DFT results

## AlGaIn2S6 (P-6m2)
DFT (PBEsol) results
harmonic mean of the directional hole effective masses: 0.800 mₑ
G_VRH: 30.09 GPa
isotropic Young's modulus in the Voigt–Reuss–Hill (VRH) scheme: 80.51 GPa
c11: 117.0 GPa
c12: 82.70 GPa